β-ZrF4(100), ligand transfer F* + CH3OH → OCH3* + HF, which hands OCH3 to a top Zr atom (originally bonded to 6 F), 1.54 nm² cell; r²SCAN+rVV10 (remark: the saddle may be that of another motion); r(O-Zr) at the TS, bond formed: 1.88 angstrom; r(H-F) at the TS, bond formed: 0.94 angstrom; hydrogen-oxygen distance in the transition-state geometry, for the bond that breaks: 2.91 angstrom; fluorine-zirconium distance in the transition-state geometry, for the bond that breaks: 2.52 angstrom; lower bound on the imaginary frequency of the transition state: 87 1/cm